With DFT-PBEsol, we obtain for the (110) surface of TiNiSi (F-43m) (3.9 Å film) a surface energy γ of 2.5 J/m².